Simulation summary

formula, space group, theory, remark, result
cubic ordered PdIn0.5Al0.5, "Fm-3m, no. 225", SevenNet-0 (machine-learned potential), -, elastic stiffness c11 137.7 GPa; elastic stiffness c12 129.2 GPa; elastic stiffness c44 -16.58 GPa
tetragonal TaNb2Bi3, "I41md, no. 109", MACE-MPA-0 (machine-learned potential), -, elastic stiffness c11 143.9 GPa; elastic stiffness c12 149.1 GPa; elastic stiffness c13 97.12 GPa; elastic stiffness c33 127.5 GPa; elastic stiffness c44 44.34 GPa
tetragonal Y3O4I, "P4/mmm, no. 123", MACE-MPA-0 (machine-learned potential), -, elastic stiffness c11 182.7 GPa; elastic stiffness c12 59.32 GPa; elastic stiffness c13 23.42 GPa; elastic stiffness c33 83.50 GPa; elastic stiffness c44 -4.62 GPa
cubic Na2AuCl, "Fm-3m, no. 225", PET-OMat-S (machine-learned potential), -, elastic stiffness c11 53.07 GPa; elastic stiffness c12 7.40 GPa; elastic stiffness c44 -0.54 GPa
TiVSi, P4/nmm, HSEsol, doubtful: the cell is unstable against strain in DFT, elastic stiffness c11 213.2 GPa; elastic stiffness c12 227.4 GPa; elastic stiffness c13 94.86 GPa; elastic stiffness c33 410.5 GPa; elastic stiffness c44 116.4 GPa
rhombohedral strontium hexafluoroplumbate, "R-3, no. 148", r²SCAN, -, elastic stiffness c11 10.47 GPa; elastic stiffness c12 -7.67 GPa; elastic stiffness c13 5.63 GPa; elastic stiffness c33 22.83 GPa; elastic stiffness c44 16.70 GPa
cubic HfMnPdRh, "F-43m, no. 216", GGA-PBEsol, doubtful: the cell is unstable against strain in DFT, elastic stiffness c11 125.2 GPa; elastic stiffness c12 196.6 GPa; elastic stiffness c44 80.45 GPa
tetragonal NaLi2SeCl, "I4mm, no. 107", PET-OMAD-S (machine-learned potential), doubtful: the cell is unstable against strain in DFT, elastic stiffness c11 46.72 GPa; elastic stiffness c12 2.14 GPa; elastic stiffness c13 2.01 GPa; elastic stiffness c33 14.74 GPa; elastic stiffness c44 -6.77 GPa
Zr2C, R-3m, PET-OMAD-S (machine-learned potential), -, elastic stiffness c11 217.8 GPa; elastic stiffness c12 55.95 GPa; elastic stiffness c13 58.13 GPa; elastic stiffness c33 171.9 GPa; elastic stiffness c44 0.63 GPa
rhombohedral P2SSe2, "R-3m, no. 166", MACE-MPA-0+D3(BJ) (machine-learned potential), -, elastic stiffness c11 57.27 GPa; elastic stiffness c12 17.16 GPa; elastic stiffness c13 12.51 GPa; elastic stiffness c33 42.16 GPa; elastic stiffness c44 -0.78 GPa
Si5C3Ge2, I-4m2, PET-OMAD-S (machine-learned potential), -, elastic stiffness c11 201.8 GPa; elastic stiffness c12 77.45 GPa; elastic stiffness c13 126.5 GPa; elastic stiffness c33 203.4 GPa; elastic stiffness c44 -72.94 GPa
trigonal SrSWO6, "P3, no. 143", SevenNet-0 (machine-learned potential), -, elastic stiffness c11 53.75 GPa; elastic stiffness c12 68.56 GPa; elastic stiffness c13 27.51 GPa; elastic stiffness c33 37.39 GPa; elastic stiffness c44 17.18 GPa
hexagonal Pd2Ni3In3, "P-62m, no. 189", PET-OMat-S (machine-learned potential), doubtful: the cell is unstable against strain in DFT, elastic stiffness c11 104.3 GPa; elastic stiffness c12 156.2 GPa; elastic stiffness c13 97.06 GPa; elastic stiffness c33 122.2 GPa; elastic stiffness c44 45.27 GPa
tetragonal Pd3GeSi2, "P4/mmm, no. 123", PET-MAD-S 1.6 (machine-learned potential), -, elastic stiffness c11 154.8 GPa; elastic stiffness c12 107.1 GPa; elastic stiffness c13 108.3 GPa; elastic stiffness c33 173.2 GPa; elastic stiffness c44 -0.55 GPa
tetragonal TiNbSi, "P4/nmm, no. 129", GGA-PBEsol, doubtful: the cell is unstable against strain in DFT, elastic stiffness c11 175.9 GPa; elastic stiffness c12 204.3 GPa; elastic stiffness c13 79.13 GPa; elastic stiffness c33 355.3 GPa; elastic stiffness c44 70.76 GPa
trigonal Cu2In3, "P-3m1, no. 164", MACE-MPA-0 (machine-learned potential), -, elastic stiffness c11 65.94 GPa; elastic stiffness c12 67.90 GPa; elastic stiffness c13 50.10 GPa; elastic stiffness c33 97.79 GPa; elastic stiffness c44 13.37 GPa